Simulation summary

At the r2SCAN meta-GGA level, Mg2Pd5Te in Pbam shows a Bader partial charge averaged over Mg sites of 1.61 e, a Bader partial charge averaged over Pd sites of -0.64 e and a Bader partial charge averaged over Te sites of -0.01 e.

At the r2SCAN meta-GGA level, AgCrHfS4 in P2/m shows a Vzz(Hf) of -3.35 ×10²¹ V/m², an electric field gradient asymmetry η at the hafnium nucleus of 0.23, a Hf quadrupolar coupling constant CQ (absolute value) of 273 MHz and a highest Hf NQR frequency of 58.2 MHz.